Hf2TiGe2 [No. 127]
functional: optB88-vdW
volume: 18.3 Å³/atom

Sn4Ge2S3Te3 [Pm], neutral H interstitial, 24-atom cell
functional: DFT (LDA)
calculated widest gap near the Fermi level: 0.255 eV
calculated gap between filled and empty levels: 0.000 eV

Nb3Ir4Zn [P4/mmm], (110) surface, 6.1 Å film
functional: hybrid DFT (HSE06)
remark: doubtful: it includes the strain energy of another functional's geometry
surface energy: 2.73 J/m2

Ca3Ir4Sn4(100) slab [No. 217], 8.0 Å film
functional: DFT (r2SCAN)
surface energy: 1.39 J/m2

HfV2SnS8 [No. 6]
functional: HSE06+D3(BJ)
largest spin moment on one atom: 1.133 μB

UIr2Si2(100) slab [No. 129], 6.1 Å film
functional: rVV10
remark: not the ground state; doubtful: it includes the strain energy of another functional's geometry
surface energy: 1.92 J/m2

OsRuP4 [P2/m], (110) surface, 10.1 Å film
functional: DFT (r2SCAN)
mean distance to the nearest neighbour: 2.255 Å
distance between the film's outermost nuclei: 8.241 Å
shortest distance between two atoms: 2.222 Å

In3AlP3As [Pmm2], neutral Al vacancy, 32-atom cell, from the pure elements
functional: PET-OMat-S (machine-learned potential)
defect formation energy: 4.58 eV

Nb3Te2 [No. 139], S_Te, 1 in 10
functional: PET-OMat-S (machine-learned potential)
remark: doubtful: it includes the strain energy of another functional's geometry
substitution energy: -0.85 eV

hexagonal close-packed nickel, Sn_Ni, 1 in 36
functional: DFT (r2SCAN)
remark: doubtful
net spin moment of the cell: 22.27 μB

YAu3 [Pmmn], Ga substituting for Au (site 1 of 2), 1 in 24
functional: DFT (r2SCAN)
density of states within about 0.4 eV of the Fermi level: 0.344 states/eV per atom

CoPtSi(110) slab [No. 216], 3.9 Å film
functional: DFT-PBEsol
net moment: 0.41 μB/atom

RbErO2(11-20) slab [No. 166], 5.2 Å film
functional: DFT-PBEsol
ionization energy: 2.60 eV

PbSbO2I [P21/m], (110) surface, 11.0 Å film
functional: DFT (r2SCAN)
electron affinity: 3.39 eV

Mg3SiS [No. 74]
functional: MACE-MPA-0 (machine-learned potential)
energy of formation: -0.42 eV/atom

BaCaCdSb2 [No. 36], Hg_Cd, 1 in 6
functional: hybrid DFT (HSE06)
remark: doubtful: it includes the strain energy of another functional's geometry
substitution energy: 0.29 eV

Al4As3Sb [No. 24], Sn_Sb, 1 in 4
functional: hybrid DFT (HSE06)
calculated widest gap near the Fermi level: 0.930 eV
calculated gap between filled and empty levels: 0.000 eV
largest spin moment on one atom: 0.261 μB

Ti6HfCN6 [No. 160], O_N (site 6 of 6), 16.7% O
functional: SCAN
density of states within about 0.4 eV of the Fermi level: 0.415 states/eV per atom

La2PtGa [No. 11]
functional: hybrid DFT (HSE06)
calculated band gap: 0.00 eV

AgCuAl2S4 [No. 121]
functional: hybrid DFT (HSE06)
calculated widest gap near the Fermi level: 2.610 eV
calculated gap between filled and empty levels: 2.610 eV

MnFePdNi [No. 156]
functional: DFT-PBEsol
remark: doubtful
density of states within about 0.4 eV of the Fermi level: 1.173 states/eV per atom
spin polarisation near the Fermi level: 2.79 %
largest spin moment on one atom: 1.574 μB

RbLiZnO2 [No. 119], Na_Li, 1 in 5
functional: RS-DDH
calculated widest gap near the Fermi level: 4.913 eV
calculated gap between filled and empty levels: 4.913 eV

Ca2Pd6Sb3(10-10) slab [No. 189], 6.6 Å film
functional: hybrid DFT (HSE06)
calculated band gap: 0.00 eV

Co2NiCu2(10-11) slab [No. 166], 4.3 Å film
functional: DFT (r2SCAN)
work function: 4.53 eV

ZrIr2Zn(110) slab [No. 225], 8.9 Å film
functional: DFT-PBEsol
work function: 4.43 eV

Cd2Zn3S5(010) slab [No. 8], 3.9 Å film
functional: WC
remark: doubtful: it includes the strain energy of another functional's geometry
surface energy: 0.46 J/m2

Au7Ag2 [P-31m], Cd substituting for Au (next to 6 Ag and 6 Au), 1 in 21
functional: DFT-PBEsol
remark: doubtful
density of states within about 0.4 eV of the Fermi level: 0.292 states/eV per atom

M-carbon (C)
functional: DFT-PBEsol
lattice constant a: 9.133 Å
lattice constant b: 2.509 Å
lattice constant c: 4.126 Å

Ti3Co2Au3 [P-62m], (10-10) surface, 5.9 Å film
functional: DFT-PBEsol
surface energy: 2.53 J/m2

CaHgSn(11-20) slab [No. 186], 9.6 Å film
functional: DFT-PBEsol
work function: 3.64 eV

La4Ni3Bi8 [No. 115]
functional: r2SCAN+rVV10+SOC
density of states within about 0.4 eV of the Fermi level: 0.652 states/eV per atom

HfPt2 [No. 139]
functional: PET-OMAD-S (machine-learned potential)
volume: 16.8 Å³/atom